Calculated properties

hydroxylated monoclinic HfO2(-111), with 2.3 terminal OH and 2.3 bridging OH per nm², reaction O-H* + O-HfI3* → (O)2HfI2* + HI (later ligand exchange; following O-H* + HfI4 → O-HfI3* + HI; the grafted Hf is bonded to two O and one OH of the surface), 1.31 nm² cell
functional: transition-state theory on HSE06-D3(BJ)//r2SCAN+rVV10
remark: r2SCAN+rVV10 missed its lab check on barriers; the products lie above the transition state
log₁₀ of the first-order rate constant for barrier crossing at 100 °C, in s⁻¹: -3.6
log₁₀ of the first-order rate constant for barrier crossing at 200 °C, in s⁻¹: 0.0
log₁₀ of the first-order rate constant for barrier crossing at 300 °C, in s⁻¹: 2.3
log₁₀ of the first-order rate constant for barrier crossing at 400 °C, in s⁻¹: 4.0